Computed values

Formula	Space group	Theory	Remark	ΔEf [eV/atom]
Cd5S2Se2Te	Cm	r2SCAN+SOC	doubtful: it includes the strain energy of another functional's geometry	-0.7